Simulation summary

With vdW-DF2, we obtain for AlMe2(OiPr) adsorbed on bare TiN(111), ending in Ti (coverage 1.08 × 10¹⁴ cm⁻², molecular state) (remark: the program warned about an electronic state; may include a change of the slab's magnetic state; at best metastable, as a reacted form is lower in r2SCAN+rVV10) a shortest bond from adsorbate Al to surface Ti of 2.68 angstrom.